1. ThCr2Si2-type YIr<sub>2</sub>Si<sub>2</sub>: DFT-r2SCAN (remark: not checked against measurements) aa component of the squared intraband plasma frequency, (ħω_p,aa)² 14.9 eV², square of the intraband plasma energy along the c axis 30.4 eV²